First-principles data

| crystal | system | theory | remark | result |
|---|---|---|---|---|
| amorphous ternary oxide containing indium and zinc in a mole ratio of 1 to 2 | O atom (bonded to 1 In and 3 Zn; 3.16 Å from the defect) at an O vacancy holding one H (charge +1; as H on metal; the missing O was bonded to 2 In and 2 Zn; nearest metals Zn at 1.9 Å, In at 2.3 Å, Zn at 2.6 Å, In at 2.7 Å and Zn at 3.1 Å) | DFT (r2SCAN) | not checked against measurements; a learned potential made the glass; without the cell's charged background, about 0.2 eV higher per unit of positive charge; with the core hole its sign may differ | initial-state O 1s binding-energy shift (relative to its element's mean in the defect-free film) 0.15 eV; initial-state O 1s binding-energy shift (relative to the same atom without the defect) 0.09 eV |
| amorphous ternary oxide containing indium and gallium in a mole ratio of 3 to 1 | O atom (bonded to 4 In; 3.47 Å from the defect) at interstitial H (charge -1; as a hydroxyl; nearest metals In at 2.6 Å, In at 2.6 Å, In at 2.9 Å, In at 3.2 Å and In at 3.5 Å) | DFT (r2SCAN) | not checked against measurements; a learned potential made the glass; metals trap two of the electrons, and in HSE06 such forms are almost never as stable as charge +1; without the cell's charged background, about 0.2 eV higher per unit of positive charge; with the core hole its sign may differ | initial-state O 1s binding-energy shift (relative to its element's mean in the defect-free film) -0.40 eV; initial-state O 1s binding-energy shift (relative to the same atom without the defect) -0.11 eV |
| amorphous In-Ga-Zn-O (In:Ga:Zn = 1:3:2) | O atom (bonded to 3 Ga; 2.96 Å from the defect) at an O vacancy (charge 0; the missing O was bonded to 1 In and 2 Ga; nearest metals Ga at 1.8 Å, In at 1.8 Å, Ga at 2.8 Å, Ga at 3.3 Å and Zn at 3.3 Å) | DFT (r2SCAN) | not checked against measurements; a learned potential made the glass; with the core hole its sign may differ | initial-state O 1s binding-energy shift (relative to its element's mean in the defect-free film) 0.71 eV; initial-state O 1s binding-energy shift (relative to the same atom without the defect) -0.04 eV |
| amorphous In-Ga-Zn-O (In:Ga:Zn = 1:3:6) | O atom (neighbours Ga at 1.89 Å (which has 4 O), Zn at 2.00 Å (4 O), In at 2.15 Å (5 O), Zn at 2.16 Å (3 O); 2.4 Å from the defect) at an O vacancy (charge 0; the missing O was bonded to 1 Ga and 3 Zn; nearest metals Zn at 1.5 Å, Ga at 2.2 Å, Zn at 2.4 Å, Zn at 2.6 Å and Ga at 3.1 Å) | DFT (r2SCAN) | not checked against measurements; a learned potential made the glass; it may ionize in a larger cell; with the core hole its sign may differ | initial-state O 1s binding-energy shift (relative to its element's mean in the defect-free film) 0.52 eV; initial-state O 1s binding-energy shift (relative to the same atom without the defect) 0.36 eV |
| amorphous ternary oxide containing indium and zinc in a mole ratio of 1 to 5 | O atom (bonded to 4 Zn; 2.92 Å from the defect) at an O vacancy holding one H (charge -1; as H on metal; the missing O was bonded to 4 Zn; nearest metals Zn at 1.7 Å, Zn at 1.8 Å, Zn at 1.9 Å, Zn at 2.1 Å and Zn at 3.2 Å) | DFT (r2SCAN) | not checked against measurements; a learned potential made the glass; it may ionize in a larger cell; metals trap two of the electrons, and in HSE06 such forms are almost never as stable as charge +1; without the cell's charged background, about 0.2 eV higher per unit of positive charge; with the core hole its sign may differ | initial-state O 1s binding-energy shift (relative to its element's mean in the defect-free film) 0.12 eV; initial-state O 1s binding-energy shift (relative to the same atom without the defect) -0.04 eV |
| amorphous In-Ga-Zn-O (In:Ga:Zn = 2:1:3) | O atom (bonded to 1 Ga and 2 Zn; 2.94 Å from the defect) at interstitial H (charge -1; as H on metal; nearest metals Ga at 1.6 Å, Zn at 1.9 Å, Zn at 3.1 Å, In at 3.2 Å and In at 3.3 Å) | DFT (r2SCAN) | not checked against measurements; a learned potential made the glass; usually not the lowest form at this charge; includes a lasting rearrangement of the glass; without the cell's charged background, about 0.2 eV higher per unit of positive charge; with the core hole its sign may differ | initial-state O 1s binding-energy shift (relative to its element's mean in the defect-free film) 0.10 eV; initial-state O 1s binding-energy shift (relative to the same atom without the defect) 0.05 eV |
| amorphous In-Ga-Zn oxide (In:Ga:Zn = 1:1:2) | O atom (bonded to 2 In and 2 Zn; 3.23 Å from the defect) at an O vacancy (charge +2; the missing O was bonded to 2 In, 1 Ga and 1 Zn; nearest metals In at 2.3 Å, Zn at 2.5 Å, Ga at 2.8 Å, In at 2.8 Å and Ga at 3.0 Å) | DFT (r2SCAN) | not checked against measurements; a learned potential made the glass; without the cell's charged background, about 0.2 eV higher per unit of positive charge; with the core hole its sign may differ | initial-state O 1s binding-energy shift (relative to its element's mean in the defect-free film) 0.48 eV; initial-state O 1s binding-energy shift (relative to the same atom without the defect) 0.14 eV |
| amorphous In-Ga-Zn-O (In:Ga:Zn = 1:2:1) | O atom (bonded to 1 In, 1 Ga and 1 Zn; 2.74 Å from the defect) at an O vacancy holding two H (charge 0; as two H on metals; the missing O was bonded to 2 Ga and 1 Zn; nearest metals Zn at 1.7 Å, Ga at 1.9 Å, Ga at 2.1 Å, Ga at 3.1 Å and Zn at 3.3 Å) | DFT (r2SCAN) | not checked against measurements; a learned potential made the glass; with the core hole its sign may differ | initial-state O 1s binding-energy shift (relative to its element's mean in the defect-free film) 0.45 eV; initial-state O 1s binding-energy shift (relative to the same atom without the defect) 0.09 eV |
| amorphous ternary oxide containing gallium and zinc in a mole ratio of 1 to 5 | O atom (bonded to 4 Zn; 3.79 Å from the defect) at an O vacancy (charge +2; the missing O was bonded to 4 Zn; nearest metals Zn at 2.3 Å, Zn at 2.4 Å, Zn at 2.6 Å, Zn at 3.3 Å and Zn at 3.4 Å) | DFT (r2SCAN) | not checked against measurements; a learned potential made the glass; without the cell's charged background, about 0.2 eV higher per unit of positive charge; with the core hole its sign may differ | initial-state O 1s binding-energy shift (relative to its element's mean in the defect-free film) -0.09 eV; initial-state O 1s binding-energy shift (relative to the same atom without the defect) -0.09 eV |
| amorphous In-Ga oxide (In:Ga = 1:2) | O atom (bonded to 2 In and 1 Ga; 3.38 Å from the defect) at interstitial H (charge +1; as a hydroxyl; nearest metals Ga at 2.5 Å, In at 2.6 Å, Ga at 2.6 Å, In at 2.7 Å and In at 2.9 Å) | DFT (r2SCAN) | not checked against measurements; a learned potential made the glass; without the cell's charged background, about 0.2 eV higher per unit of positive charge; with the core hole its sign may differ | initial-state O 1s binding-energy shift (relative to its element's mean in the defect-free film) 0.34 eV; initial-state O 1s binding-energy shift (relative to the same atom without the defect) 0.07 eV |
| amorphous In-Ga oxide (In:Ga = 1:5) | O atom (bonded to 1 In and 2 Ga; 2.68 Å from the defect) at an O vacancy (charge +2; the missing O was bonded to 3 Ga; nearest metals Ga at 2.1 Å, Ga at 2.3 Å, Ga at 2.7 Å, Ga at 2.7 Å and Ga at 3.8 Å) | DFT (r2SCAN) | not checked against measurements; a learned potential made the glass; without the cell's charged background, about 0.2 eV higher per unit of positive charge; with the core hole its sign may differ | initial-state O 1s binding-energy shift (relative to its element's mean in the defect-free film) 0.09 eV; initial-state O 1s binding-energy shift (relative to the same atom without the defect) 0.18 eV |
| amorphous ternary oxide containing indium and gallium in a mole ratio of 2 to 1 | O atom (bonded to 3 In and 1 Ga; 3.50 Å from the defect) at an O vacancy with one H 4.1 Å away (charge -1; as H on metal; the missing O was bonded to 1 In and 2 Ga; the metals nearest to the vacant site are In at 1.6 Å, In at 1.6 Å, In at 2.9 Å, In at 3.2 Å and Ga at 3.5 Å) | DFT (r2SCAN) | not checked against measurements; a learned potential made the glass; metals trap two of the electrons, and in HSE06 such forms are almost never as stable as charge +1; without the cell's charged background, about 0.2 eV higher per unit of positive charge; with the core hole its sign may differ | initial-state O 1s binding-energy shift (relative to its element's mean in the defect-free film) 0.36 eV; initial-state O 1s binding-energy shift (relative to the same atom without the defect) -0.29 eV |
| amorphous In-Ga oxide (In:Ga = 1:1) | O atom (bonded to 3 Ga; 2.95 Å from the defect) at interstitial H (charge -1; as a hydroxyl; nearest metals In at 2.4 Å, Ga at 2.6 Å, In at 2.8 Å, Ga at 3.1 Å and Ga at 3.3 Å) | DFT (r2SCAN) | not checked against measurements; a learned potential made the glass; metals trap two of the electrons, and in HSE06 such forms are almost never as stable as charge +1; without the cell's charged background, about 0.2 eV higher per unit of positive charge; with the core hole its sign may differ | initial-state O 1s binding-energy shift (relative to its element's mean in the defect-free film) -0.36 eV; initial-state O 1s binding-energy shift (relative to the same atom without the defect) -0.18 eV |
| amorphous ternary oxide containing indium and zinc in a mole ratio of 1 to 3 | O atom (bonded to 1 In and 2 Zn; to 1 In and 3 Zn without the defect; 2.00 Å from the defect) at interstitial H (charge +1; as a hydroxyl; nearest metals Zn at 2.3 Å, Zn at 2.4 Å, Zn at 2.5 Å, Zn at 2.8 Å and In at 3.3 Å) | DFT (r2SCAN) | not checked against measurements; a learned potential made the glass; includes a lasting rearrangement of the glass; without the cell's charged background, about 0.2 eV higher per unit of positive charge; with the core hole its sign may differ | initial-state O 1s binding-energy shift (relative to its element's mean in the defect-free film) 0.39 eV; initial-state O 1s binding-energy shift (relative to the same atom without the defect) 0.38 eV |
| amorphous In-Ga-Zn oxide (In:Ga:Zn = 3:2:1) | O atom (bonded to 1 In, 1 Ga and 1 Zn; 2.82 Å from the defect) at interstitial H (charge -1; as H on metal; nearest metals In at 1.8 Å, In at 1.9 Å, In at 2.7 Å, In at 3.0 Å and Zn at 3.2 Å) | DFT (r2SCAN) | not checked against measurements; a learned potential made the glass; usually not the lowest form at this charge; without the cell's charged background, about 0.2 eV higher per unit of positive charge; with the core hole its sign may differ | initial-state O 1s binding-energy shift (relative to its element's mean in the defect-free film) -0.31 eV; initial-state O 1s binding-energy shift (relative to the same atom without the defect) -0.03 eV |
| amorphous ternary oxide containing gallium and zinc in a mole ratio of 2 to 1 | O atom (bonded to 2 Ga and 1 Zn; 3.29 Å from the defect) at an O vacancy holding one H (charge +1; as H on metal; the missing O was bonded to 2 Ga and 2 Zn; nearest metals Ga at 2.2 Å, Zn at 2.4 Å, Ga at 2.4 Å, Zn at 2.6 Å and Ga at 3.5 Å) | DFT (r2SCAN) | not checked against measurements; a learned potential made the glass; without the cell's charged background, about 0.2 eV higher per unit of positive charge; with the core hole its sign may differ | initial-state O 1s binding-energy shift (relative to its element's mean in the defect-free film) 0.22 eV; initial-state O 1s binding-energy shift (relative to the same atom without the defect) 0.25 eV |
| amorphous In-Zn oxide (In:Zn = 2:1) | O atom (bonded to 4 In; 3.39 Å from the defect) at an O vacancy (charge +2; the missing O was bonded to 3 In and 1 Zn; nearest metals In at 2.0 Å, Zn at 2.4 Å, In at 2.5 Å, In at 2.6 Å and Zn at 3.2 Å) | DFT (r2SCAN) | not checked against measurements; a learned potential made the glass; without the cell's charged background, about 0.2 eV higher per unit of positive charge; with the core hole its sign may differ | initial-state O 1s binding-energy shift (relative to its element's mean in the defect-free film) -0.01 eV; initial-state O 1s binding-energy shift (relative to the same atom without the defect) -0.37 eV |
| non-crystalline Ga₂O₃ | O atom (neighbours Ga at 1.83 Å (which has 4 O), Ga at 1.86 Å (4 O), Ga at 1.96 Å (6 O); 3.93 Å from the defect) at an O vacancy with one H 2.4 Å away (charge -1; as H on metal; the missing O was bonded to 4 Ga; the metals nearest to the vacant site are Ga at 1.2 Å, Ga at 1.5 Å, Ga at 3.2 Å, Ga at 3.4 Å and Ga at 3.4 Å) | DFT (r2SCAN) | not checked against measurements; a learned potential made the glass; metals trap two of the electrons; without the cell's charged background, about 0.2 eV higher per unit of positive charge; with the core hole its sign may differ | initial-state O 1s binding-energy shift (relative to its element's mean in the defect-free film) -0.63 eV; initial-state O 1s binding-energy shift (relative to the same atom without the defect) -0.69 eV |
| amorphous In-Ga-Zn-O (In:Ga:Zn = 2:1:1) | O atom (bonded to 2 In, 1 Ga and 1 Zn; 2.79 Å from the defect) at an O vacancy with one H 3.7 Å away (charge -1; as H on metal; the missing O was bonded to 1 In, 1 Ga and 1 Zn; the metals nearest to the vacant site are In at 2.2 Å, In at 2.6 Å, Ga at 3.3 Å, Zn at 3.6 Å and Ga at 3.8 Å) | DFT (r2SCAN) | not checked against measurements; a learned potential made the glass; it may ionize in a larger cell; metals trap two of the electrons, and in HSE06 such forms are almost never as stable as charge +1; includes a lasting rearrangement of the glass; without the cell's charged background, about 0.2 eV higher per unit of positive charge; with the core hole its sign may differ | initial-state O 1s binding-energy shift (relative to its element's mean in the defect-free film) 0.21 eV; initial-state O 1s binding-energy shift (relative to the same atom without the defect) 0.01 eV |
| amorphous In-Ga-Zn oxide (In:Ga:Zn = 1:4:1) | O atom (of a hydroxyl; neighbours Zn at 2.01 Å (which has 4 O), In at 2.27 Å (5 O), In at 2.62 Å (7 O); H at 0.970 Å; 0.97 Å from the defect) at interstitial H (charge +1; as a hydroxyl; nearest metals Zn at 2.4 Å, In at 2.7 Å, In at 2.8 Å, Zn at 2.9 Å and Ga at 3.2 Å) | DFT (r2SCAN) | not checked against measurements; a learned potential made the glass; without the cell's charged background, about 0.2 eV higher per unit of positive charge; with the core hole its sign may differ | initial-state O 1s binding-energy shift (relative to its element's mean in the defect-free film) 1.32 eV; initial-state O 1s binding-energy shift (relative to the same atom without the defect) 1.72 eV |
| amorphous ternary oxide containing gallium and zinc in a mole ratio of 5 to 1 | O atom (bonded to 3 Ga and 1 Zn; 2.39 Å from the defect) at an O vacancy (charge 0; the missing O was bonded to 3 Ga; nearest metals Ga at 1.5 Å, Ga at 1.6 Å, Ga at 2.8 Å, Ga at 3.1 Å and Ga at 3.7 Å) | DFT (r2SCAN) | not checked against measurements; a learned potential made the glass; with the core hole its sign may differ | initial-state O 1s binding-energy shift (relative to its element's mean in the defect-free film) 0.17 eV; initial-state O 1s binding-energy shift (relative to the same atom without the defect) 0.24 eV |
| amorphous InGaZnO4 | O atom (bonded to 3 Ga; 2.55 Å from the defect) at an O vacancy with one H 2.2 Å away (charge -1; as H on metal; the missing O was bonded to 1 In, 1 Ga and 1 Zn; the metals nearest to the vacant site are In at 1.6 Å, Ga at 1.7 Å, Zn at 2.5 Å, Zn at 2.7 Å and Ga at 3.7 Å) | DFT (r2SCAN) | not checked against measurements; a learned potential made the glass; metals trap two of the electrons, and in HSE06 such forms are almost never as stable as charge +1; without the cell's charged background, about 0.2 eV higher per unit of positive charge; with the core hole its sign may differ | initial-state O 1s binding-energy shift (relative to its element's mean in the defect-free film) 0.40 eV; initial-state O 1s binding-energy shift (relative to the same atom without the defect) -0.34 eV |
| amorphous In-Ga-Zn-O (In:Ga:Zn = 5:1:6) | O atom (bonded to 2 In and 2 Zn; 3.66 Å from the defect) at an O vacancy holding two H (charge 0; as one H on metal and a hydroxyl; the missing O was bonded to 2 In and 1 Ga; nearest metals Ga at 1.9 Å, In at 2.3 Å, In at 2.5 Å, Zn at 3.2 Å and Zn at 3.8 Å) | DFT (r2SCAN) | not checked against measurements; a learned potential made the glass; it may ionize in a larger cell; with the core hole its sign may differ | initial-state O 1s binding-energy shift (relative to its element's mean in the defect-free film) 0.11 eV; initial-state O 1s binding-energy shift (relative to the same atom without the defect) -0.06 eV |
| amorphous In-Ga-Zn oxide (In:Ga:Zn = 2:3:1) | O atom (bonded to 3 In and 1 Ga; 3.83 Å from the defect) at interstitial H (charge -1; as H on metal; nearest metals In at 1.9 Å, In at 2.0 Å, Ga at 3.0 Å, Ga at 3.2 Å and In at 3.4 Å) | DFT (r2SCAN) | not checked against measurements; a learned potential made the glass; the structure isn't a minimum in HSE06; usually not the lowest form at this charge; without the cell's charged background, about 0.2 eV higher per unit of positive charge; with the core hole its sign may differ | initial-state O 1s binding-energy shift (relative to its element's mean in the defect-free film) 0.59 eV; initial-state O 1s binding-energy shift (relative to the same atom without the defect) -0.39 eV |
| amorphous In-Ga-Zn oxide (In:Ga:Zn = 4:2:3) | O atom (bonded to 2 In and 1 Zn; to 3 In and 1 Zn without the defect; 3.00 Å from the defect) at an O vacancy with one H 2.8 Å away (charge -1; as H on metal; the missing O was bonded to 3 In; the metals nearest to the vacant site are In at 1.9 Å, In at 2.0 Å, In at 2.5 Å, In at 3.1 Å and In at 3.2 Å) | DFT (r2SCAN) | not checked against measurements; a learned potential made the glass; metals trap two of the electrons, and in HSE06 such forms are almost never as stable as charge +1; without the cell's charged background, about 0.2 eV higher per unit of positive charge; with the core hole its sign may differ | initial-state O 1s binding-energy shift (relative to its element's mean in the defect-free film) -0.08 eV; initial-state O 1s binding-energy shift (relative to the same atom without the defect) 0.13 eV |
| amorphous In-Ga-Zn-O (In:Ga:Zn = 3:1:1) | O atom (bonded to 3 In; 2.96 Å from the defect) at interstitial H (charge -1; as H on metal; nearest metals In at 1.8 Å, In at 2.0 Å, Ga at 3.2 Å, Zn at 3.3 Å and Ga at 3.5 Å) | DFT (r2SCAN) | not checked against measurements; a learned potential made the glass; usually not the lowest form at this charge; without the cell's charged background, about 0.2 eV higher per unit of positive charge; with the core hole its sign may differ | initial-state O 1s binding-energy shift (relative to its element's mean in the defect-free film) -0.19 eV; initial-state O 1s binding-energy shift (relative to the same atom without the defect) -0.04 eV |
| amorphous ternary oxide containing indium and zinc in a mole ratio of 1 to 1 | O atom (bonded to 3 In; 3.50 Å from the defect) at interstitial H (charge -1; as a hydroxyl; nearest metals Zn at 2.5 Å, Zn at 2.7 Å, In at 2.8 Å, In at 2.8 Å and In at 3.0 Å) | DFT (r2SCAN) | not checked against measurements; a learned potential made the glass; it may ionize in a larger cell; metals trap two of the electrons, and in HSE06 such forms are almost never as stable as charge +1; without the cell's charged background, about 0.2 eV higher per unit of positive charge; with the core hole its sign may differ | initial-state O 1s binding-energy shift (relative to its element's mean in the defect-free film) -0.36 eV; initial-state O 1s binding-energy shift (relative to the same atom without the defect) 0.14 eV |
| amorphous Ga-Zn oxide (Ga:Zn = 1:1) | O atom (neighbours Ga at 1.84 Å (which has 4 O), Zn at 1.90 Å (4 O), Zn at 1.92 Å (5 O)), defect-free, quenched sample 4 | DFT (r2SCAN) | not checked against measurements; a learned potential made the glass | initial-state O 1s binding-energy shift (relative to its element's mean in the defect-free film) -0.08 eV |
| amorphous In-Ga-Zn-O (In:Ga:Zn = 10:1:1) | O atom (bonded to 3 In; 3.26 Å from the defect) at interstitial H (charge -1; as a hydroxyl; nearest metals Zn at 2.5 Å, In at 2.6 Å, In at 2.8 Å, In at 2.9 Å and In at 3.3 Å) | DFT (r2SCAN) | not checked against measurements; a learned potential made the glass; it may ionize in a larger cell; metals trap two of the electrons, and in HSE06 such forms are almost never as stable as charge +1; without the cell's charged background, about 0.2 eV higher per unit of positive charge; with the core hole its sign may differ | initial-state O 1s binding-energy shift (relative to its element's mean in the defect-free film) -0.45 eV; initial-state O 1s binding-energy shift (relative to the same atom without the defect) 0.14 eV |
| non-crystalline In₂O₃ | O atom (bonded to 4 In; 3.71 Å from the defect) at an O vacancy with one H 2.1 Å away (charge -1; as H on metal; the missing O was bonded to 3 In; the metals nearest to the vacant site are In at 1.6 Å, In at 1.8 Å, In at 2.1 Å, In at 3.6 Å and In at 3.8 Å) | DFT (r2SCAN) | not checked against measurements; a learned potential made the glass; it may ionize in a larger cell; metals trap two of the electrons, and in HSE06 such forms are almost never as stable as charge +1; without the cell's charged background, about 0.2 eV higher per unit of positive charge; with the core hole its sign may differ | initial-state O 1s binding-energy shift (relative to its element's mean in the defect-free film) -0.07 eV; initial-state O 1s binding-energy shift (relative to the same atom without the defect) -0.02 eV |
| amorphous In-Ga-Zn-O (In:Ga:Zn = 5:1:3) | O atom (bonded to 3 In and 1 Zn; 2.40 Å from the defect) at interstitial H (charge -1; as H on metal; nearest metals In at 1.8 Å, In at 2.0 Å, Zn at 2.5 Å, Zn at 2.7 Å and In at 2.9 Å) | DFT (r2SCAN) | not checked against measurements; a learned potential made the glass; usually not the lowest form at this charge; without the cell's charged background, about 0.2 eV higher per unit of positive charge; with the core hole its sign may differ | initial-state O 1s binding-energy shift (relative to its element's mean in the defect-free film) -0.15 eV; initial-state O 1s binding-energy shift (relative to the same atom without the defect) -0.36 eV |
| amorphous In-Ga-Zn-O (In:Ga:Zn = 4:1:1) | O atom (bonded to 1 In and 2 Ga; to 2 In and 2 Ga without the defect; 3.17 Å from the defect) at interstitial H (charge -1; as H on metal; nearest metals In at 1.8 Å, Zn at 2.0 Å, In at 2.6 Å, Ga at 3.0 Å and Ga at 3.2 Å) | DFT (r2SCAN) | not checked against measurements; a learned potential made the glass; usually not the lowest form at this charge; without the cell's charged background, about 0.2 eV higher per unit of positive charge; with the core hole its sign may differ | initial-state O 1s binding-energy shift (relative to its element's mean in the defect-free film) 0.62 eV; initial-state O 1s binding-energy shift (relative to the same atom without the defect) 0.05 eV |